Computed values

Q: What does HSE06//r²SCAN+rVV10 give for Si(111):H with one H on every top-layer Si atom, after uptake of 2.6 HCl per nm² (1.15 nm^2 surface supercell) (remark: a rebuilt layer, which a real surface needn't reach; r2SCAN+rVV10 missed its lab check on level shifts)?
A: The Ev of the slab relative to E_vac is -5.62 eV and the LUMO level of the slab relative to vacuum is -3.77 eV.

Task: estimate the r²SCAN+rVV10 result for the etch step (*O)2SiF2 + COF2(g) → (*O)SiF3 + *OCOF (COF2 breaking the Si-O back bond; once the site has reacted with 1 HF) on amorphous SiO2 surface with a coverage of 4.1 OH/nm² (attack on the 1.61 Å bond of the Si with pre-reaction bonds to F (1.57, 1.58 Å) and O (1.59, 1.61 Å), in a cell of 1.45 nm²) (remark: one patch of a glass that a learned potential made; one site of one small amorphous model; the surface is metastable, as it has a lower form).
Answer: energy of the highest occupied state of the initial slab, referenced to vacuum -8.03 eV, energy of the lowest unoccupied state of the initial slab, referenced to vacuum -1.70 eV and change in outward dipole moment per cell from the initial surface to the transition state -0.45 e Å